Calculated properties

As2 Ca4 Mg1 P2 Zn1 (Cm, no. 8) by DFT-HSE06 -> calculated band gap 1.81 eV
Br6 Rb1 V1 (C2/m, no. 12) by DFT-HSE06 -> calculated band gap 1.38 eV
Ti2PtPd (P4/mmm) by DFT-HSE06 -> calculated band gap 0.00 eV
Pt1 V1 (P4/mmm, no. 123), -2% (001) biaxial strain by DFT-HSE06 -> calculated band gap 0.00 eV
Sc4AsSb2Bi (P2/m), -3.6% biaxial strain in the (001) plane by DFT-HSE06 -> calculated band gap 0.00 eV
Cu4 Li1 Rh1 (F-43m, no. 216) by DFT-r2SCAN -> calculated band gap 0.00 eV
Li2TlAsCl6 (R-3) by RS-DDH -> calculated band gap 4.59 eV
Ag2 Cu1 Zr1 (I-4m2, no. 119), at the lattice parameters of ZrAuAg2 by HSE12s -> calculated band gap 0.00 eV
Ga2 Ge1 Se2 Sn1 (R3m, no. 160) by DFT-HSE06 -> calculated band gap 0.00 eV
As2 Li2 Rb1 Sc1 (P-3m1, no. 164), at the lattice parameters of RbLi2ScSb2 by DFT-HSE06 -> calculated band gap 1.33 eV
Ag2In2Zr2Te3Se3 (Pm) by HSE12 -> calculated band gap 0.76 eV
Co1 Ge2 Ni4 Pd1 Pt2 Si2 (I4mm, no. 107) by HSEsol -> calculated band gap 0.00 eV
Ta1 Ti1 W2 (Imm2, no. 44), at the lattice parameters of TaW2Mo by HSEsol -> calculated band gap 0.00 eV
Al2 N2 Nb1 Ti3 (P3m1, no. 156) by WC -> calculated band gap 0.00 eV
Au1 Rh3 (P-6m2, no. 187) by HSE03 -> calculated band gap 0.00 eV
P6 Re2 V3 W1 (P-31m, no. 162) by SOGGA -> calculated band gap 0.00 eV